r²SCAN+U predicts that ferrous oxide [C2/m] has a percentage change in lattice constant a for a volume change of 1% of 0.44, a percent change in lattice parameter b per 1% change in volume of 0.24 and a percent c-axis strain at 1% volumetric strain of 0.31.

r2SCAN meta-GGA predicts that TiW [P21/m] has a percentage change in lattice constant a for a volume change of 1% of 0.27, a percent change in lattice parameter b per 1% change in volume of 0.31 and a percent c-axis strain at 1% volumetric strain of 0.41.

r²SCAN+rVV10 predicts that β-GaSe [P63/mmc] has a percentage change in lattice constant a for a volume change of 1% of 0.16 and a percent c-axis strain at 1% volumetric strain of 0.69.

r2SCAN meta-GGA gives Sr3NbO6 [P21/c] (remark: In frozen waves, with the same functional and other k-points, the mode nearest to the one at 229i cm⁻¹ lies at 209i, so that frequency is doubtful; In frozen waves, with the same functional and other k-points, the mode nearest to the one at 166i cm⁻¹ lies at 147i, so that frequency is doubtful; In frozen waves, with the same functional and other k-points, the mode nearest to the one at 162i cm⁻¹ lies at 147i, so that frequency is doubtful) a percentage change in lattice constant a for a volume change of 1% of 0.28, a percent change in lattice parameter b per 1% change in volume of 0.29 and a percent c-axis strain at 1% volumetric strain of 0.41.